cubic Pt1 Ti3 [Pm-3n, no. 223] by r2SCAN+rVV10 -> density 8.90 g/cm³, energy above competing phases -116 meV/atom, cohesive energy 5.91 eV/atom, states at Fermi level 0.71 per eV per atom